Q: What does HISS give for Sb substituting for In in Bi2Te3-type In2Te3 [R-3m] (1 in 14) (remark: doubtful: the cells may differ in a second way, such as a distortion that only some of them made, so their differences needn't come from the stated change)?
A: The DOS near EF (about ±0.4 eV) is 0.034 states/eV per atom.

Q: What does GGA-PBEsol give for neutral antisite aluminum on the scandium sublattice (AlSc) in Sc₂ZrAl₆ [P6/mmm] (periodic cell with 54 atoms)?
A: The DOS near EF (about ±0.4 eV) is 0.386 states/eV per atom.

Task: estimate the r2SCAN+SOC result for the (110) surface of LaCu2SnSb [P4/nmm] (8.8 Å film) (remark: doubtful: it includes the strain energy of another functional's geometry).
Answer: specific surface energy 0.9 J m-2

Q: What does MS0 give for substitutional tin on the aluminum site (SnAl) (site 1 of 2) in MgZr₁₂Al₃ [P4/mmm] (1/6 substitution)?
A: The DOS near EF (about ±0.4 eV) is 0.899 states/eV per atom.

Q: What does HSE give for a neutral vacant tin site (VSn) (site 2 of 3) in Sn₃Si₇ [Imm2] (Sn-rich environment, 30 atoms per supercell) (remark: doubtful: it includes the strain energy of another functional's geometry)?
A: The defect formation enthalpy ΔHf is 1.3 eV.

Task: estimate the rMS-RPBEl result for Sc6As3Sb2Bi [C2/m] (remark: doubtful: it includes the strain energy of another functional's geometry).
Answer: E_form -1.1 eV per atom

Q: What does PET-OMat-S (machine-learned potential) give for a neutral As vacancy (site 2 of 2) in Sr3Ga2As4 [C2/c] (36-atom cell, from the pure elements)?
A: The defect formation enthalpy ΔHf is 2.0 eV.

Task: estimate the r2SCAN+SOC result for substitutional lead on the tungsten site (PbW) in hexagonal WC (1/18 substitution).
Answer: DOS near EF (about ±0.4 eV) 0.185 states/eV per atom